Simulation summary

With r2SCAN on HSE06 geometries, we obtain for Co$_{\mathrm{La}}$ in hexagonal lanthana (charge 0, spin 2, about Cs symmetry, nucleus: La with 7 O at 2.37 to 2.83 Å, 3.95 Å from the atom with the most spin, mean of 2 alike) (remark: hardly checked against measurements for such a metal; the isotropic part lacks core polarization) an isotropic ¹³⁹La hyperfine coupling a of 5.28 MHz and an axial ¹³⁹La hyperfine coupling b (A∥ = a + 2b) of 0.75 MHz.